Simulation summary

Formula	Space group	System	Theory	Outward relaxation of surface O atoms relative to the slab center [angstrom]
SrOsO3 (001) surface	Pnma, No. 62	terminated by 2 O over O	r²SCAN	0.02